F on O's site in amorphous InGaZnO4, at an O site originally bonded to Ga at 1.89 Å, Ga at 1.89 Å, In at 2.20 Å
functional: r²SCAN
remark: a learned potential made the glass; not checked against measurements; one site in one model
transition level below conduction band (+1/-1): -0.85 eV